Calculations on Sr2PrSbO6 in No. 14 with r2SCAN yield a shear elastic modulus of 65 GPa and an E-modulus of 167 GPa.

Calculations on Nb4WSiB2 in No. 140 with r2SCAN yield a formation energy per atom of -0.72 eV atom⁻¹.